First-principles data

- silicon dicarbodiimide in Pn-3m: the Bethe-Salpeter equation for an X-ray absorption spectrum (on r2SCAN's bands) C K-edge XANES first-peak cross section (BSE) 14.4 Mb